Simulation summary

| formula | case | functional | remark | log10 of the reactive uptake coefficient at 300 °C, excluding site blocking by the layer |
|---|---|---|---|---|
| reaction Ru(PhEt)(chd)* → Ru(PhEt)* + chd* on Ru(10-15) precovered with 1.2 PhEt per nm² | 1.69 nm² cell, PhEt: ethylbenzene, chd: 1,3-cyclohexadiene | harmonic transition-state theory on RPBE//rev-vdW-DF2 | close to its periodic image, so may depend on the cell's size; may be too fast, as any rise to the separated fragments isn't counted | 0.0 |